r²SCAN-D4//rev-vdW-DF2 run on gaseous Sn2C6H20O2 in the saturated vapor over solid Sn(Me)3(OH), chain structure, space group P21, an ordered model of a disordered crystal (remark: the same calculation in rev-vdW-DF2 missed its lab check on differences between like compounds; melting and decomposition are ignored; this method overstates metal-organics' vapor pressures, on average over tenfold) finished: equilibrium mole fraction at the temperature corresponding to a vapor pressure of 1 mmHg = 4.3e-07
r²SCAN-D4//rev-vdW-DF2 run on gaseous Pb2Br4 in the saturated vapor over solid PbBr2, chain structure, space group Pnma, 4 formula units per primitive cell (remark: the same calculation in rev-vdW-DF2 missed its lab check on differences between like compounds; melting and decomposition are ignored; the crystal's vibrations may need more k-points) finished: equilibrium mole fraction at the temperature corresponding to a vapor pressure of 1 mmHg = 0.061
r²SCAN-D4//rev-vdW-DF2 run on gaseous Ti2(OiPr)6Cl2 in the saturated vapor over solid Ti2(OiPr)6Cl2, molecular crystal, space group P43212, 4 formula units per primitive cell (remark: the same calculation in rev-vdW-DF2 missed its lab check on differences between like compounds; melting and decomposition are ignored; this method overstates metal-organics' vapor pressures, on average over tenfold; a very soft mode may overstate the entropy and pressure) finished: equilibrium mole fraction at the temperature corresponding to a vapor pressure of 1 mmHg = 0.00022
PBE0-D4//rev-vdW-DF2 run on gaseous La2(C4H14NSi2)6 in the saturated vapor over solid La2(C4H14NSi2)6 (C4H14NSi2 has SMILES C[SiH](C)[N-][SiH](C)C), molecular crystal, space group P-1, 2 formula units per primitive cell (remark: the same calculation in rev-vdW-DF2 missed its lab check on differences between like compounds; melting and decomposition are ignored; this method overstates metal-organics' vapor pressures, on average over tenfold) finished: equilibrium mole fraction at the temperature corresponding to a vapor pressure of 1 mmHg = 0.00042
r²SCAN+rVV10//rev-vdW-DF2 run on gaseous YC12H42N3Si6 in the saturated vapor over solid Y2(C4H14NSi2)6 (C4H14NSi2 has SMILES C[SiH](C)[N-][SiH](C)C), crystalline molecular solid, P-1 symmetry, primitive-cell Z = 2 (remark: the same calculation in rev-vdW-DF2 missed its lab check on differences between like compounds; melting and decomposition are ignored) finished: equilibrium mole fraction at the temperature corresponding to a vapor pressure of 1 mmHg = 1
r²SCAN+rVV10//rev-vdW-DF2 run on gaseous InC4H13N2 in the saturated vapor over solid In2(C2H7N2)2(Me)4 (C2H7N2 has SMILES CN(C)[NH-]), molecular crystal, space group P-1, 1 formula unit per primitive cell, hypothetical packing copied from the Ga analogue (remark: the same calculation in rev-vdW-DF2 missed its lab check on differences between like compounds; melting and decomposition are ignored; the real compound may be bridged, and far less volatile) finished: equilibrium mole fraction at the temperature corresponding to a vapor pressure of 1 mmHg = 3.2e-08
PBE0-D4//rev-vdW-DF2 run on gaseous Al2(C6H12NO)2(Me)4 in the saturated vapor over solid Al2(C6H12NO)2(Me)4 (C6H12NO has SMILES CC([O-])=NC(C)(C)C), molecular crystal, space group C2 (remark: the same calculation in rev-vdW-DF2 missed its lab check on differences between like compounds; melting and decomposition are ignored; this method overstates metal-organics' vapor pressures, on average over tenfold) finished: equilibrium mole fraction at the temperature corresponding to a vapor pressure of 1 mmHg = 0.13
PBE0-D4//rev-vdW-DF2 run on gaseous TaCl4F in the saturated vapor over solid Ta4Cl16F4, I-4 molecular crystal with 1 formula unit in the primitive unit cell (remark: the same calculation in rev-vdW-DF2 missed its lab check on differences between like compounds; melting and decomposition are ignored) finished: equilibrium mole fraction at the temperature corresponding to a vapor pressure of 1 mmHg = 1
r²SCAN+rVV10//rev-vdW-DF2 run on gaseous ZrC14H28O5 in the saturated vapor over solid Zr2(acac)2(OiPr)6, P-1 molecular crystal with 1 formula unit in the primitive unit cell (remark: the same calculation in rev-vdW-DF2 missed its lab check on differences between like compounds; melting and decomposition are ignored; the volume may be wrong, to judge by measurements) finished: equilibrium mole fraction at the temperature corresponding to a vapor pressure of 1 mmHg = 0.00099
r²SCAN-D4//rev-vdW-DF2 run on gaseous Al2(C2H7N2)2(Me)4 in the saturated vapor over solid Al2(C2H7N2)2(Me)4 (C2H7N2 has SMILES CN(C)[NH-]), molecular crystal, space group P-1, 1 formula unit per primitive cell, hypothetical packing copied from the Ga analogue (remark: the same calculation in rev-vdW-DF2 missed its lab check on differences between like compounds; melting and decomposition are ignored; this method overstates metal-organics' vapor pressures, on average over tenfold; a very soft mode may overstate the entropy and pressure) finished: equilibrium mole fraction at the temperature corresponding to a vapor pressure of 1 mmHg = 1
rev-vdW-DF2 run on gaseous InC9F6H16NO2 in the saturated vapor over solid In2(C7H10F6NO2)2(Me)4 (C7H10F6NO2 has SMILES COCCNCC([O-])(C(F)(F)F)C(F)(F)F), crystalline molecular solid, P21/c symmetry, primitive-cell Z = 2 (remark: this method missed its lab check on differences between like compounds; melting and decomposition are ignored; this method overstates metal-organics' vapor pressures, on average over tenfold; this functional's sublimation energies depend on the pseudopotentials) finished: equilibrium mole fraction at the temperature corresponding to a vapor pressure of 1 mmHg = 1
r²SCAN+rVV10//rev-vdW-DF2 run on gaseous WCl4S in the saturated vapor over solid W4Cl16S4, crystalline molecular solid, P21/c symmetry, primitive-cell Z = 2 (remark: the same calculation in rev-vdW-DF2 missed its lab check on differences between like compounds; melting and decomposition are ignored) finished: equilibrium mole fraction at the temperature corresponding to a vapor pressure of 1 mmHg = 1
r²SCAN+rVV10//rev-vdW-DF2 run on gaseous TaC13H31O5 in the saturated vapor over solid Ta2(OiPr)8(OMe)2, P-1 molecular crystal with 1 formula unit in the primitive unit cell (remark: the same calculation in rev-vdW-DF2 missed its lab check on differences between like compounds; melting and decomposition are ignored; a very soft mode may overstate the entropy and pressure) finished: equilibrium mole fraction at the temperature corresponding to a vapor pressure of 1 mmHg = 0.90
PBE0-D4//rev-vdW-DF2 run on gaseous HfC8H24N4 in the saturated vapor over solid Hf2(NMe2)8, molecular crystal, space group C2/c, 2 formula units per primitive cell (remark: the same calculation in rev-vdW-DF2 missed its lab check on differences between like compounds; melting and decomposition are ignored; this method overstates metal-organics' vapor pressures, on average over tenfold; a very soft mode may overstate the entropy and pressure) finished: equilibrium mole fraction at the temperature corresponding to a vapor pressure of 1 mmHg = 1
PBE0-D4//rev-vdW-DF2 run on gaseous InC8H18NO in the saturated vapor over solid In2(C6H12NO)2(Me)4 (C6H12NO has SMILES CC([O-])=NC(C)(C)C), molecular crystal, space group P-1, hypothetical packing copied from the Al analogue (remark: the same calculation in rev-vdW-DF2 missed its lab check on differences between like compounds; melting and decomposition are ignored; this method overstates metal-organics' vapor pressures, on average over tenfold) finished: equilibrium mole fraction at the temperature corresponding to a vapor pressure of 1 mmHg = 0.29
PBE0-D4//rev-vdW-DF2 run on gaseous GaC4H12NO in the saturated vapor over solid Ga2(C2H6NO)2(Me)4 (C2H6NO has SMILES CN(C)[O-]), crystalline molecular solid, P21/c symmetry, primitive-cell Z = 2 (remark: the same calculation in rev-vdW-DF2 missed its lab check on differences between like compounds; melting and decomposition are ignored; this method overstates metal-organics' vapor pressures, on average over tenfold) finished: equilibrium mole fraction at the temperature corresponding to a vapor pressure of 1 mmHg = 1.5e-05
PBE0-D4//rev-vdW-DF2 run on gaseous Ga2(mmp)2(Me)4 in the saturated vapor over solid Ga2(mmp)2(Me)4, P21/c molecular solid, 2 f.u. in each primitive cell, hypothetical packing borrowed from the analogous indium compound (remark: the same calculation in rev-vdW-DF2 missed its lab check on differences between like compounds; melting and decomposition are ignored; this method overstates metal-organics' vapor pressures, on average over tenfold) finished: equilibrium mole fraction at the temperature corresponding to a vapor pressure of 1 mmHg = 1
rev-vdW-DF2 run on gaseous Zn2Cl4 in the saturated vapor over solid ZnCl2, framework structure, space group P21/c, 12 formula units per primitive cell (remark: this method missed its lab check on differences between like compounds; melting and decomposition are ignored; this functional's sublimation energies depend on the pseudopotentials) finished: equilibrium mole fraction at the temperature corresponding to a vapor pressure of 1 mmHg = 0.0028
r²SCAN-D4//rev-vdW-DF2 run on gaseous CuC10H19N2 in the saturated vapor over solid Cu2(C10H19N2)2 (C10H19N2 has SMILES CC(C)(C)N=C1CCC(C)(C)[N-]1), molecular crystal, space group P21/c, 2 formula units per primitive cell (remark: the same calculation in rev-vdW-DF2 missed its lab check on differences between like compounds; melting and decomposition are ignored; this method overstates metal-organics' vapor pressures, on average over tenfold; a very soft mode may overstate the entropy and pressure) finished: equilibrium mole fraction at the temperature corresponding to a vapor pressure of 1 mmHg = 2e-20
r²SCAN-D4//rev-vdW-DF2 run on gaseous Al2(NEt2)2(tBu)2Cl2 in the saturated vapor over solid Al2(NEt2)2(tBu)2Cl2, molecular crystal, space group P-1, 1 formula unit per primitive cell, hypothetical packing copied from the Ga analogue (remark: the same calculation in rev-vdW-DF2 missed its lab check on differences between like compounds; melting and decomposition are ignored; this method overstates metal-organics' vapor pressures, on average over tenfold) finished: equilibrium mole fraction at the temperature corresponding to a vapor pressure of 1 mmHg = 1
r²SCAN-D4//rev-vdW-DF2 run on gaseous AlC4Cl2H10N in the saturated vapor over solid Al2(NHtBu)2Cl4, P21/c molecular solid, 2 f.u. in each primitive cell, hypothetical packing borrowed from the analogous gallium compound (remark: the same calculation in rev-vdW-DF2 missed its lab check on differences between like compounds; melting and decomposition are ignored; this method overstates metal-organics' vapor pressures, on average over tenfold; a very soft mode may overstate the entropy and pressure) finished: equilibrium mole fraction at the temperature corresponding to a vapor pressure of 1 mmHg = 2.4e-14
r²SCAN-D4//rev-vdW-DF2 run on gaseous Re2(CO)10 in the saturated vapor over solid Re2(CO)10, crystalline molecular solid, C2/c symmetry, primitive-cell Z = 2 (remark: the same calculation in rev-vdW-DF2 missed its lab check on differences between like compounds; melting and decomposition are ignored; this method overstates metal-organics' vapor pressures, on average over tenfold) finished: equilibrium mole fraction at the temperature corresponding to a vapor pressure of 1 mmHg = 1
r²SCAN+rVV10//rev-vdW-DF2 run on gaseous Zr2(C6H15NSi)2(NMe2)4 in the saturated vapor over solid Zr2(C6H15NSi)2(NMe2)4 (C6H15NSi has SMILES CC(C)(C)[Si](C)(C)[N-2]), crystalline molecular solid, P21/c symmetry, primitive-cell Z = 2 (remark: the same calculation in rev-vdW-DF2 missed its lab check on differences between like compounds; melting and decomposition are ignored; a very soft mode may overstate the entropy and pressure) finished: equilibrium mole fraction at the temperature corresponding to a vapor pressure of 1 mmHg = 1
rev-vdW-DF2 run on gaseous MoC4F6O4 in the saturated vapor over solid Mo2(O2CCF3)4, P-1 molecular crystal with 1 formula unit in the primitive unit cell (remark: this method missed its lab check on differences between like compounds; melting and decomposition are ignored; this method overstates metal-organics' vapor pressures, on average over tenfold; a very soft mode may overstate the entropy and pressure; this functional's sublimation energies depend on the pseudopotentials) finished: equilibrium mole fraction at the temperature corresponding to a vapor pressure of 1 mmHg = 1.9e-41